Task: estimate the r2SCAN+rVV10 result for one Cl2 molecule in densified amorphous SiO2 (at one cell's lowest site, centred 2.75 Å from the nearest atom of the undisturbed glass, closest contact Cl to O 2.80 Å) (remark: not checked against measurements; the glass is a bond-switching model; for the intact gas, which may also react with the glass).
Answer: solution energy (relative to the free gas, negative if bound) -0.11 eV and zero-point energy (ZPE) contribution to the energy of solution 0.04 eV